Formula  Space group  System  Functional  Remark  Result
amorphous Si3N4 with 4.3 NH2 and 4.3 NH per nm²  -  reaction [C4H11O3Si]* + Mo(CO)6 → [C4H11O3Si]Mo(CO)5* + CO at a full inhibitor layer of butyltrihydroxysilane (bound by Si(nBu)(OH)3 + NH2* → SiC4H11O3* + NH3; 3.4 per nm²), 1.16 nm² cell, gas at 10 Pa  transition-state theory on ωB97M-V//r2SCAN+rVV10  not checked against measurements; from a constrained structure, not a true saddle; its edge-sharing tetrahedra may be unusually reactive; one patch of a glass that a learned potential made; the slab has a lower form; with estimated vibrations  Arrhenius activation energy of the surface reaction starting from the adsorbed state at 250 °C 1.58 eV; lg(k/s⁻¹) for the reaction starting from the adsorbed state, 250 °C -3.0; base-10 logarithm of the reactive sticking coefficient, 250 °C -15.1
one Rh atom on free-standing monolayer h-BN with a 21.8° tilt boundary of pentagons and heptagons, with B-B bonds  -  where it lands from above  r2SCAN+rVV10  -  Bader charge of Rh -0.38 e; m_Hirshfeld(Rh) 0.88 μ_B; total magnetization 1 μ_B; shortest Rh–B interatomic distance 1.97 angstrom
amorphous InGaZnO4 of low density (5.24 g/cm³)  -  O atom (bonded to 1 In, 1 Ga and 2 Zn; 2.58 Å from the defect) at an O vacancy (charge +2; the missing O was bonded to 2 Ga and 1 Zn; nearest metals Zn at 1.7 Å, Ga at 2.6 Å, Ga at 2.8 Å, Ga at 3.6 Å and Ga at 3.7 Å)  r2SCAN  such values missed their lab check; a learned potential made the glass; includes a lasting rearrangement of the glass  C_Q(¹⁷O) 2.70 MHz; electric field gradient asymmetry parameter 0.62
hexagonal Ru  P6₃/mmc  tin at a substitutional site  LAK + defect scattering theory  -  Tr(Δρ0)/(3c) (c → 0) 8.00 μΩ cm per at.%
zinc blende SiGe  -  pair made of an antimony substitutional on silicon and an interstitial hydrogen atom, ordered alloy, total magnetic moment 0 μB for q = +2 and 1 μB for q = +1, metastable configuration for q = +1  DD-r2SCAN  one charge is never the lowest (negative U); the pair isn't bound at some charges; such barriers missed their lab check, and real ones can be far lower  nonradiative electron capture barrier in the Marcus approximation, charge state +2 before capture 1.05 eV; hole capture barrier Eb (classical, CCD, initial charge state q = +1) 0.65 eV; Marcus barrier height for hole trapping at the defect with charge +1 0.61 eV
amidinate adlayer of MeC(NMe)2 on Al₃Sc(111) terminated by both Al and Sc  -  1.16 nm² cell, Me-amd: N,N'-dimethylacetamidinate  RPBE//rev-vdW-DF2  not checked against measurements  adsorbate formation energy, averaged over all adsorbates at 0.9/nm², with respect to CH₄(g), NH₃(g) and H₂(g) 5.06 eV; adsorbate formation energy, averaged over all adsorbates at 1.7/nm², with respect to CH₄(g), NH₃(g) and H₂(g) 5.12 eV; adsorbate formation energy, averaged over all adsorbates at 2.6/nm², with respect to CH₄(g), NH₃(g) and H₂(g) 5.12 eV; adsorbate formation energy, averaged over all adsorbates at 3.4/nm², with respect to CH₄(g), NH₃(g) and H₂(g) 5.40 eV
the reaction CO* → C* + O* on Si-terminated CoSi2(111)  -  -  optB88-vdW//rev-vdW-DF2  the same calculation in rev-vdW-DF2 missed its lab check; the surface itself rearranges; a much lower path may exist  intrinsic activation energy of the surface step, from the adsorbed reactant 2.08 eV; energy of the activated complex relative to the reactant in the gas phase 0.63 eV
H_i near the interfaces of the HfO₂/SiO₂/Si(110) stack  -  2.3 Å into the amorphous HfO2 from interface 3, the second interface of SiO2 with HfO2, bonded to 1 O at charge +1, bonded to 3 Hf at charge -1  HSE06  one site in one model; one charge is only metastable; this method missed its lab check; includes rebonding  mass-weighted atomic displacement on charge capture or emission, ΔQ (0/-1) 13.5 amu^½ Å
amorphous oxide of In and Ga in the atomic ratio 2:1  -  O atom (bonded to 1 In and 2 Ga; to 2 In and 2 Ga without the defect; 3.09 Å from the defect) at interstitial H (charge +1; as a hydroxyl; nearest metals Ga at 2.5 Å, Ga at 2.6 Å, Ga at 2.6 Å, In at 2.8 Å and In at 2.9 Å)  HSE06 on r2SCAN geometries  such values missed their lab check; a learned potential made the glass; the sign means little, as η is near 1  C_Q(¹⁷O) 3.55 MHz
gas-phase reaction HN(CH3)2 + cyclo[OSiH2OSiH2OSiH2OSiH2] → CH3N(CH3)SiH2OSiH2OSiH2OSiH2OH  -  second reactant: a molecular model of a siloxane ring of four Si; surface modeled: silica  transition-state theory with Eckart tunneling on r2SCAN-D4//ωB97X-D3(BJ)  not checked against measurements  log₁₀[k∞(100 °C)/(cm³ molec⁻¹ s⁻¹)] -27.2; log₁₀[k∞(200 °C)/(cm³ molec⁻¹ s⁻¹)] -24.7; log₁₀[k∞(300 °C)/(cm³ molec⁻¹ s⁻¹)] -23.0; log₁₀[k∞(400 °C)/(cm³ molec⁻¹ s⁻¹)] -21.7
glassy Al₂O₃  -  reaction Al-O + H2O → Al-OH + H-O of one molecule with one Al-O bond, for one 1.72 Å Al–O bond chosen for its low-energy transition state, attacked Al coordinated by 4 O, leaving O by 3 Al, Al–O–Al angles 127° and 148° to that bond  PBE0-D3(BJ) on r2SCAN+rVV10 geometries  a learned potential made the glass; the attacked bond doesn't fully break  calculated HOMO–LUMO gap of the product cell at Γ 6.43 eV
gas-phase ion-pair formation e⁻ + IrCp(CO)(SMe2) → Ir(CO)(SMe2)⁺ + Cp⁻ + e⁻  -  -  r2SCAN-D4//ωB97X-D3(BJ)  not checked against measurements; a ground state's spin is unsure  thermodynamic threshold (T = 0 K) 9.10 eV